First-principles data

1. monoclinic ordered LiIn0.5Ga0.5TeSe (C2, no. 5): HSE calculated minimum direct energy gap 2.58 eV
2. orthorhombic ordered In0.75Ga0.25N (230) (Pmn2_1, no. 31): r2SCAN+rVV10 surface energy γ 1.79 J/m^2
3. Ni2IrGa3 (P-3m1): r²SCAN V/N 12.7 Å³/atom
4. tetragonal Sc5GaS4 (310) (I4/m, no. 87): r²SCAN workfunction 3.26 eV
5. Na2PaI6 (Pnnm): HSE calculated band gap 3.25 eV
6. triclinic AgIrO3 (P-1, no. 2): r²SCAN ρ 8.76 g cm⁻³, energy above the convex hull of competing phases 57 meV/atom, E_coh 4.28 eV per atom, electronic density of states at the Fermi level N(EF) 0.25 per eV per atom
7. rhombohedral ordered Hf2IrPdSnSb0.5As0.5 (R3m, no. 160): MS2 formation energy per atom -0.79 eV per atom
8. orthorhombic Sc2Ir3Al9 (100) (Cmcm, no. 63): r²SCAN surface energy γ 1.79 J/m^2
9. W2B3 (P63/mmc): r²SCAN K0 311 GPa
10. ThIrGe (P63/mmc): r²SCAN modulus of rigidity (G) 29 GPa, Young modulus 81 GPa
11. trigonal Sr7Mg4Cd13As16 (P3m1, no. 156): G0W0 with spin-orbit coupling calculated band gap 1.06 eV
12. Zr2N2Te (P21/m): r2SCAN+D4 V/N 18.3 Å³/atom
13. monoclinic NaBeAlTe3 (Cc, no. 9), Li substituting for Be (Li_{Be}): the study of a defect (r2SCAN+rVV10, against HSE06's band edges, with one trapped carrier's self-interaction removed) defect formation energy E_f (EF at midgap, most favorable chemical potentials) -0.23 eV
14. monoclinic NaAg3Ge2O6 (C2/m, no. 12): r²SCAN net spin moment 0.00 μB/atom
15. triclinic Ba2Th3O8 (10-2) (P-1, no. 2): r²SCAN ionization energy 4.55 eV
16. orthorhombic Ho2PtGe6 (Cmce, no. 64): r²SCAN ρ 9.06 g cm⁻³, energy above the convex hull of competing phases -10 meV/atom, electronic density of states at the Fermi level N(EF) 0.17 per eV per atom
17. cubic Hf6PdZn (Pm-3, no. 200): r2SCAN+rVV10 net spin moment 0.00 μB/atom
18. tetragonal CuAl2SbTe2 (I-4m2, no. 119): HSE calculated band gap 1.48 eV
19. monoclinic Na2ZnSiO4 (Pc, no. 7): r²SCAN STH binding energy 0.57 eV, position of the hole polaron level relative to the valence band edge 1.68 eV
20. monoclinic MgHf4MoN6 (C2/m, no. 12): r²SCAN formation energy per atom -1.64 eV per atom
21. marcasite CoS2: r2SCAN+rVV10 ρ 4.77 g cm⁻³, E_coh 4.20 eV per atom, electronic density of states at the Fermi level N(EF) 0.31 per eV per atom [measured: CoS2 (cattierite, Pa-3): density = 4.8213 g/cm³ (X-ray density)]
22. orthorhombic Sr3AlN3 (100) (Cmce, no. 64): r2SCAN+rVV10 surface energy γ 0.84 J/m^2
23. orthorhombic TaNi2Ru (Cmcm, no. 63): GGA-PBEsol V/N 12.7 Å³/atom
24. rhombohedral Co3Al4 (R-3m, no. 166): r²SCAN (remark: the magnetic order is undecided) maximum atomic magnetic moment μ_max 0.51 μ_B, saturation magnetization 0.00 T, Fermi-level spin polarization magnitude 0.00 %, E(lowest non-FM order) − E(FM) -1 meV per magnetic atom
25. Y3Pd5 (Cmcm): r²SCAN ρ 8.44 g cm⁻³, energy above the convex hull of competing phases -12 meV/atom, E_coh 5.04 eV per atom, electronic density of states at the Fermi level N(EF) 0.35 per eV per atom
26. tetragonal Na2Pd5GeI2Br2 (I4/mmm, no. 139), no spin: r2SCAN+rVV10 formation energy per atom -0.74 eV per atom
27. tetragonal GaTiO3F (P4_2/m, no. 84), face: (6 6 1): a learned potential, on slabs that it relaxed and DFT didn't ⟨γ⟩_Wulff (MLIP-relaxed slabs, not DFT-relaxed) 0.65 J/m^2, Wulff area fraction of the main facet family from slabs relaxed with a machine-learning potential but not with DFT 82 %, Wulff shape flatness (MLIP-relaxed slabs, no DFT relaxation) 1, Wulff shape elongation (MLIP-relaxed slabs, no DFT relaxation) 2.83, equilibrium morphology sphericity (slabs optimised by ML potential, not by DFT) 0.76, relative area of the {661} form in the equilibrium morphology (slabs optimised with a machine-learning force field, not by DFT) 0.00 %
28. monoclinic BiSiAsO5 (P2_1, no. 4): r²SCAN net spin moment 0.00 μB/atom
29. cubic Zr7Ta2N9 (Fm-3m, no. 225), neutral N vacancy (V_{N}), N-rich: r²SCAN defect formation energy 0.08 eV
30. hexagonal LiNi5Sn3 (P6_3/mcm, no. 193): r²SCAN net spin moment 0.00 μB/atom
31. trigonal LuZr19Sb12N3Br (P312, no. 149): r²SCAN formation energy per atom -1.01 eV per atom
32. Sc2ZrWOs4 (P4/mmm): r²SCAN V/N 16.3 Å³/atom